[PBE] Nb-V-Sn compound Nb5VSn2 [No. 115]: formation energy from the elements = -0.1 eV/atom
[SevenNet-0 (machine-learned potential)] FeAl2B6 (iron aluminum boride) [No. 166]: formation energy from the elements = -0.2 eV/atom
[r2SCAN+D3(BJ)] WSeS [P-6m2], neutral Se vacancy (site 2 of 2), 36-atom cell: average outward relaxation of the first-neighbor shell around the defect = -0.088 angstrom, maximum atomic displacement in the host lattice = 0.099 angstrom
[LDA] ScYAlN3 [P3m1], (11-20) surface, 7.9 Å film: surface energy per unit area = 2.5 J m⁻²